InY6As2Te3 (C2/m); r2SCAN+rVV10; imaginary part of the interband dielectric function at 3 eV: 8.2; imaginary part of the interband dielectric function at 5 eV: 9.0
CaLaGa (P63/mmc); r2SCAN; imaginary part of the interband dielectric function at 3 eV: 9.0; imaginary part of the interband dielectric function at 5 eV: 6.7
Rh7Mg4Ge6 (Im-3m); r2SCAN; imaginary part of the interband dielectric function at 0.5 eV: 78; imaginary part of the interband dielectric function at 0.75 eV: 35; imaginary part of the interband dielectric function at 1 eV: 19; imaginary part of the interband dielectric function at 1.25 eV: 21; imaginary part of the interband dielectric function at 1.5 eV: 23; imaginary part of the interband dielectric function at 2 eV: 23
YZrRh2 (P4/mmm); r2SCAN; imaginary part of the interband dielectric function at 3 eV: 11; imaginary part of the interband dielectric function at 5 eV: 12